1. amorphous organosilicate dielectric (SiCOH) with a CH2 bridge fraction of 0.25 (model composition Si32C16O48H32), reaction Si-C + H2S → Si-SH + H-C of one molecule with one Si-C bond, at a typical Si–C linkage of 1.85 Å, target Si bonded to 2 O and 2 C, leaving C to 2 H and 2 Si, with Si–C–X angles of 110°, 110° and 111°: PBE0-D3(BJ) on r2SCAN+rVV10 geometries (remark: barely checked against measurements; the glass is a bond-switching model; probably about 0.2 eV too low, to judge by coupled cluster on molecules) transition-state energy relative to the gas-phase molecule and pristine glass 2.16 eV, barrier height from the molecule's lowest-energy configuration adjacent to the bond 2.78 eV
2. amorphous SiOCN (hydrogen content 11 at.%, cell composition Si40O40N18C10H14), reaction Si-C + HBr → Si-Br + H-C of one molecule with one Si-C bond, a 1.98-Å bond chosen so that both the transition state and the product are low in energy, with 2 O, 1 N and 1 C on the attacked Si and 2 H and 2 Si on the leaving C at 97°, 109° and 140° to the bond: PBE0-D3(BJ) on r2SCAN+rVV10 geometries (remark: barely checked against measurements; the glass is a bond-switching model; probably about 0.2 eV too low, to judge by coupled cluster on molecules) transition-state energy relative to the gas-phase molecule and pristine glass 0.49 eV, barrier height from the molecule's lowest-energy configuration adjacent to the bond 1.13 eV
3. borophosphosilicate glass with three B and two P to 14 Si (modelled as Si28B6P4O75), reaction B-O + HBr → B-Br + H-O of one molecule with one B-O bond, at one 1.38 Å bond picked for a low transition state, with the attacked B bonded to 3 O, and the leaving O to 1 B and 1 Si at an angle of 127° to the bond: r2SCAN+rVV10 (remark: barely checked against measurements; the glass is a bond-switching model; probably about 0.2 eV too low, to judge by coupled cluster on molecules) transition-state energy relative to the gas-phase molecule and pristine glass 0.68 eV, barrier height from the molecule's lowest-energy configuration adjacent to the bond 1.21 eV
4. LaAlO3 (amorphous), reaction Al-O + H2O → Al-OH + H-O of one molecule with one Al-O bond, at a representative 1.75 Å Al–O bond, attacked Al coordinated by 4 O, leaving O by 2 Al and 2 La at 85°, 121° and 126° to the bond: r2SCAN+rVV10 (remark: barely checked against measurements; a learned potential made the glass; other bonds change too; probably about 0.2 eV too low, to judge by coupled cluster on molecules; the search is unsure in glasses with a metal) transition-state energy relative to the gas-phase molecule and pristine glass 1.10 eV
5. hydroxylated monoclinic HfO2(-111) surface bearing 2.3 terminal OH and 2.3 bridging OH per nm², reaction O-H* + NbF5 → O-NbF4* + HF (first ligand exchange), periodic cell with a 1.31 nm² cross section: RPBE//r2SCAN+rVV10 (remark: r2SCAN+rVV10 missed its lab check on barriers) ETS relative to the separated reactants -0.52 eV, reverse activation barrier Ea,r with respect to the adsorbed products 0.06 eV
6. SrTiO3 (amorphous), reaction Ti-O + NH3 → Ti-NH2 + H-O of one molecule with one Ti-O bond, lowest-lying among such bonds considered: r2SCAN+rVV10 (remark: barely checked against measurements; a learned potential made the glass; probably about 0.2 eV too low, to judge by coupled cluster on molecules; the search is unsure in glasses with a metal; the attacked bond doesn't fully break) transition-state energy relative to the gas-phase molecule and pristine glass 0.12 eV
7. a-InGaZnO4 surface with an areal OH density of 6.9 × 10¹⁴ cm⁻², reaction O-H* + SiHCl3 → O-SiHCl2* + HCl (first ligand exchange), periodic cell with a 1.16 nm² cross section: RPBE//r2SCAN+rVV10 (remark: r2SCAN+rVV10 missed its lab check on barriers; a higher saddle may lie on the way; one patch of a glass that a learned potential made) ETS relative to the separated reactants 0.41 eV, reverse activation barrier Ea,r with respect to the adsorbed products 0.63 eV
8. GaN(0001) with a mixed termination of 75% Ga–OH and 25% Ga–H2O, etch step *Ga + *OH + HF(g) + H2O(g) → *Ga-F + H2O(g) + H2O(g) (HF turning OH into H2O, with H2O as the proton's relay), lateral cell area of 1.05 nm²: RPBE//r2SCAN+rVV10 (remark: not checked against measurements; a barrierless path may exist; a lower path may exist; the polar slab has an unscreened field; the surface is metastable, as it has a lower form) TS energy relative to separated reactants 0.21 eV